DFT results

r²SCAN gives strontium titanium trioxide (#99) (remark: doubtful) a hole mass (harmonic mean over directions) of 1.181 m_e.

GGA-PBE gives CoAgAlAs (#6) (biaxial ε_∥ = -2.25%, (001) plane) a density of states within about 0.2 eV of the Fermi level of 0.546 states/eV per atom, an energy relative to the unstrained cell of 6.666 meV/atom and a mean in-plane stress, positive in tension of -3.201 GPa.